Computed values

DFT-r2SCAN run on NaSr2Nb2O7 (space group I4/mmm) finished: crystallographic density D_x = 5.03 g/cm3, energy above the lowest-energy combination of other phases = 46 meV atom⁻¹, cohesive energy = 6.06 eV per atom, N(E_F) = 0.18 per eV per atom
r²SCAN+U run on gadolinium iron borate (space group #152) finished: theoretical E_g (Li-filled) = 0.98 eV
the study of doping limits (r²SCAN, against HSE06's band edges) run on Ba2NdBiO6 (space group #12) finished: n-type doping limit below the CBM = 0.21 eV, p-type doping limit relative to the valence band maximum = 1.17 eV
DFT-r2SCAN run on Ba3HfTa4O15 (space group #127) finished: crystallographic density D_x = 8.01 g/cm3, energy above the lowest-energy combination of other phases = 16 meV atom⁻¹, cohesive energy = 7.13 eV per atom
HSE06+D3 run on Sr2CdAs2 (space group #36) finished: theoretical smallest direct band-gap energy E_g,dir = 1.40 eV, theoretical E_g^SOC = 1.33 eV, crystallographic density D_x = 5.34 g/cm3, energy above the lowest-energy combination of other phases = -57 meV atom⁻¹
r²SCAN+rVV10 run on LaSnBi (space group #129) finished: crystallographic density D_x = 8.24 g/cm3, energy above the lowest-energy combination of other phases = 126 meV atom⁻¹, cohesive energy = 4.16 eV per atom, N(E_F) = 0.57 per eV per atom
an optimally tuned hybrid (PBE-based, with a spin-orbit correction) run on Bi3TaO7 (space group P-1) finished: offset of the lowest direct gap above the band gap, calculated with the optimally tuned hybrid = 0.08 eV
the study of a defect (r²SCAN, against HSE06's band edges) run on Zn2SnSiP4 (space group I-4), Ga on Si's site finished: defect formation energy E_f (E_F at midgap, most favorable chemical potentials) = 0.01 eV, defect formation energy at mid-gap on the lowest-energy site under the most favorable growth conditions = 0.01 eV
r²SCAN+rVV10 run on Mg3MoO6 (space group #146), (10-10) face, against: water finished: ionisation potential from a semi-local functional = 6.03 eV, semilocal EA = 3.22 eV
HSE06+D3 run on KNbSBr4 (space group #5) finished: formation enthalpy = -1.2 eV per atom
RPBE run on tetragonal Mn3Ge (space group #139), (1 1 2) face (remark: on (112), next to Mn) finished: DFT-RPBE N2 dissociation barrier starting from the gas-phase molecule = 0.89 eV, E_TS for N2 dissociation in RPBE = 0.894 eV
DFT-r2SCAN run on LuAuAl (space group #62) finished: cell volume per atom = 20 A^3/atom